DFT results

- reaction NH3* + F* → NH2* + HF* on Rh(111) precovered with 6.0 N per nm², supercell area of 1.01 nm²: rev-vdW-DF2 (remark: this method missed its lab check on clean surfaces' barriers; the layer rearranges into a lower form than its reference; the layer has a lower arrangement that the search missed) E_a,rev (from separately adsorbed products) 0.42 eV
- Ir(111) with 3.9 F per nm² on its terrace, etch step *IrF + *F → IrF2(g) (the Ir is an adatom, and takes F from the terrace), 1.02 nm² cell: r2SCAN+rVV10 (remark: not checked against measurements; the product is barely a minimum) ΔE_rxn (to adsorbed products) 0.62 eV
- AlN(0001), with NH2 on three in four of the top Al atoms and NH3 on the rest, carrying the product of N-H* + MoCl5 → N-MoCl4* + HCl, reaction MoCl4* + H2 → MoHCl3* + HCl, 1.00 nm² cell: rev-vdW-DF2//r2SCAN+rVV10 (remark: not checked against measurements; the polar slab has an unscreened field; the precursor's own reaction is doubtful) activation energy E_a referenced to the adsorbed state 1.28 eV, saddle-point energy relative to the isolated reactants 1.27 eV, reaction energy from the separated reactants to the adsorbed products 0.63 eV, reaction energy to the fully separated products, referenced to the separated reactants 1.05 eV, product desorption energy 0.42 eV
- otherwise clean Si0.5Ge0.5(001)-(2×1) strained to the Si lattice constant (−2.0%), reaction SiHCl2* → SiCl2* + H* (decomposition of an adsorbed fragment; the group's H moves to a surface Si atom that is three or more bonds from its site, and its Si atom bonds to a surface Ge atom that is two bonds from its site) at the two atoms of one dimer (Si-SiHCl2 and Si-H), 2.36 nm² supercell: transition-state theory on r2SCAN+rVV10 (remark: this method missed its lab check on barriers; a lower path may exist; one random arrangement of the alloy; the reference surface relaxed to a lower form) log10[k(400 °C)/s⁻¹] -0.4, log10[k(600 °C)/s⁻¹] 2.6, log10[k(800 °C)/s⁻¹] 4.5, log10[k(1000 °C)/s⁻¹] 5.8